Computed values

According to DFT-PBEsol, delta-HfN (partner: Mg(0001)) has a PBEsol-calculated adhesion work with the magnesium (0001) surface of 1.17 J/m2, a wetting ratio with the magnesium (0001) surface calculated using the PBEsol functional of 0.931 and a γ_int with Mg(0001) (PBEsol) of 1.15 J/m2.
According to DFT-PBEsol, Lu₂Se in P6₃/mmc, No. 194 (partner: Mg(0001)) has a PBEsol-calculated adhesion work with the magnesium (0001) surface of 1.57 J/m2, a wetting ratio with the magnesium (0001) surface calculated using the PBEsol functional of 1.252 and a γ_int with Mg(0001) (PBEsol) of 0.23 J/m2.
At the DFT-PBEsol level, V in Im3̄m, No. 229 (partner: Mg(0001), face: (1 1 0)) shows a PBEsol-calculated adhesion work with the magnesium (0001) surface of 2.31 J/m2.